DFT results

Crystal  System  Method  Remark  Result
low-density amorphous InGaZnO₄ (5.24 g/cm³)  O atom (bonded to 1 In and 2 Ga at 1.82 to 2.25 Å), sample 6, generated by quenching, no defect introduced  r2SCAN with semicore states  such values missed their lab check; a learned potential made the glass  ¹⁷O quadrupolar coupling constant C_Q 4.93 MHz
bare Ru(0001)  reaction NiCp2 → C10H9Ni* + H* (by C-H scission; NiCp2 = bis(cyclopentadienyl)nickel), 1.01 nm² cell, gas at 10 Pa  transition-state theory on optB88-vdW//r2SCAN+rVV10  r2SCAN+rVV10 missed its lab check on sticking probabilities; crowded by its periodic images  common logarithm of the rate coefficient for the reverse process (per second) at 250 °C 6.9; base-10 logarithm of the reactive sticking coefficient, 250 °C 0.0
vacancy-compensated Co-doped ZrO₂ (monoclinic, P21/c) with 6.25% Co on cation sites and 3.12% vacancies on O sites  σ = 0, single SQS configuration, Zr₃₀Co₂O₆₂  r2SCAN  not checked against measurements  pseudocubic short-axis length 5.162 Å; bpc (apc ≤ bpc ≤ cpc) 5.203 Å; longest pseudocubic lattice constant 5.327 Å
aqueous oxidation of the Ge-H bond of GeH(GeH3)2-H (a cluster model of germanium) by peracetic acid with HF  3 extra explicit H2O, preassociated etchant at 1 mol/L, concerted oxidation  ωB97M-V/SMD//B3LYP-D4  this method missed its lab check; the change with temperature is unreliable; B3LYP-D4 and ωB97M-V disagree, so the saddle may be misplaced; probably too high, as this functional overestimates saddles with a long O-O bond; ωB97M-V's barriers for Ge and SiGe are far above those from measured etch rates  Gibbs energy of activation at 80 °C taken as the largest increase from the reactants or any preceding minimum 132.8 kJ/mol; log10 of the reaction rate per bond in 1/s from the Eyring equation at 80 °C with the preassociated etchant complex at 1 M -6.8